Calculated properties

InGaP2 (R-3m), Hg substituting for In, 1 in 8 by HSE (remark: doubtful) -> net μ_spin per cell 0.000 μ_B, highest spin moment of any atom 0.000 μ_B
Hf3CoGe2 (Pnma), (100) surface, 10.5 Å film by r²SCAN -> DOS within ~0.2 eV of EF 0.633 states/eV per atom